CsKP2O4 in C2 / optB86b-vdW (remark: doubtful: it includes the strain energy of another functional's geometry) / formation energy from the elements -1.84 eV atom⁻¹
BaPdZnAs<sub>2</sub> in I-4m2, no. 119 / HISS+SOC / density of states within about 0.2 eV of the Fermi energy 0.430 states/eV per atom
In<sub>3</sub>Ga<sub>3</sub>Sb<sub>2</sub>P<sub>4</sub> in Cm, no. 8, ε<sub>biax</sub> = -1.6% in the (001) plane / CHGNet 0.3.0+D3(BJ) (machine-learned potential) / wavenumber of the lowest-lying optical phonon at the Brillouin zone centre (negative if imaginary) 20.35 cm^-1
KNa<sub>2</sub>TlBrCl<sub>3</sub> in Pm, no. 6 / r2SCAN+rVV10 / theoretical minimum direct band gap 4.165 eV